{"compound": "monoclinic PtIrSi2", "space_group": "Pm, #6", "system": "same cell size and shape as PtNiSi2", "method": "DFT (r2SCAN)", "near-Fermi-level density of states (DOS, window half-width ≈ 0.4 eV) [states/eV per atom]": 0.139}
{"compound": "W2ReO9", "space_group": "Cmmm", "system": "+1.5% uniaxial strain along [100]", "method": "DFT (PBE)", "remark": "doubtful", "near-Fermi-level density of states (DOS, window half-width ≈ 0.4 eV) [states/eV per atom]": 0.155}